compound & space group & functional & net spin moment [μB/atom] \\
\hline
MnCoZn₄ & No. 71 & HSE12 & 1.01 \\